Calculations on the (100) surface of DyCo2Ge2 [I4/mmm] (3.9 Å film) with PBEsol+DMFT (remark: 4f levels left out) yield a calculated bandgap energy of 0.0 eV.
With BEEF-vdW, we obtain for SrAg$_{2}$Zn$_{2}$ [P4/nmm] a calculated bandgap energy of 0.0 eV.
Calculations on Rb$_{2}$GeClIBr$_{2}$ [Immm] with evGW0@r2SCAN yield a calculated bandgap energy of 1.9 eV.
Calculations on the (101) CaCoF$_{4}$ surface [I4$_{1}$/a] (9.4 Å slab) with r2SCAN+rVV10 yield a calculated bandgap energy of 2.2 eV.